ωB97X-D3(BJ) gives the gas-phase ligand exchange SnCl2 + In(CH3)3 → Sn(CH3)Cl + In(CH3)2Cl a Sn-C distance (new bond in the first product) of 2.16 Å, a Sn-C Mayer bond order (new bond in the first product) of 1.05, a Hirshfeld charge on the Sn in the first product of 0.42 e, a In-Cl distance (new bond in the second product) of 2.36 Å, a In-Cl Mayer bond order (new bond in the second product) of 0.92 and a Hirshfeld charge on the In in the second product of 0.62 e.